DFT results

Task: estimate the DFT (LDA) result for Al6AsN5 (space group P31m).
Answer: E_form -1.33 eV/atom

Task: estimate the SevenNet-0 (machine-learned potential) result for In2Al3As3Bi2 (space group Imm2, No. 44).
Answer: E_form -0.19 eV/atom

Q: What does DFT (LDA) give for Ca2NF (space group R-3m)?
A: The E_form is -2.39 eV/atom.

Q: What does DFT-HSE06 give for Ge2Si5C (space group Cmm2, No. 35) (remark: doubtful: it includes the strain energy of another functional's geometry)?
A: The E_form is 0.25 eV/atom.

Q: What does vdW-DF2 give for Ba2LuPO6 (space group Fm-3m, No. 225)?
A: The E_form is -2.97 eV/atom.

Q: What does DFT-r2SCAN give for Hf2Pd3Ag (space group P4mm, No. 99)?
A: The E_form is -0.67 eV/atom.

Q: What does PET-MAD-S 1.6 (machine-learned potential) give for Ga2Al2AsSb3 (space group P3m1, No. 156)?
A: The E_form is -0.26 eV/atom.

Q: What does DFT-PBEsol give for Li2SiSe3 (space group Imm2, No. 44)?
A: The E_form is -0.84 eV/atom.

Task: estimate the optB88-vdW result for CaOBr (space group C2/m, No. 12).
Answer: E_form -2.44 eV/atom

Q: What does MACE-MPA-0 (machine-learned potential) give for Ca2AuN (space group R-3m, No. 166)?
A: The E_form is -0.81 eV/atom.

Task: estimate the DFT-r2SCAN result for V3Re5 (space group P4/mmm, No. 123).
Answer: E_form -0.29 eV/atom

Task: estimate the MACE-MPA-0 (machine-learned potential) result for Ti4Ag3Hg (space group I4/mmm, No. 139).
Answer: E_form 0.06 eV/atom